Calculated properties

Q: What does r2SCAN give for Ti substituting for Si at the (211) twin boundary in C11b WSi2 (substituting on the most open Si site, one solute atom per 0.85 nm²) (remark: not checked against measurements)?
A: The energy change on moving the solute from a substitutional site in bulk WSi2 to the segregation site is -2.45 eV.